Simulation summary

At the LAK on r²SCAN geometries level, ZnO (P63mc) with Mo on 1.39% of the Zn sites (5.9×10²⁰ cm⁻³) (periodic array of neutral dopants, at the undoped r2SCAN lattice, site symmetry 3m, no spin-orbit coupling) (remark: not checked against measurements) shows an atom-projected weight of Mo at the conduction band edge EC of 0.8 % and a minority-spin CBM minus majority-spin CBM of 0.014 eV.
At the TASK on r²SCAN geometries level, Mo-substituted α-Ga2O3 (R-3c, 1.56% Mo on the Ga site, 6.5×10²⁰ cm⁻³) (neutral dopants arranged periodically, fixed undoped r2SCAN cell, without spin-orbit interaction) (remark: not checked against measurements) shows an atom-projected weight of Mo at the conduction band edge EC of 0.2 % and a minority-spin CBM minus majority-spin CBM of 0.019 eV.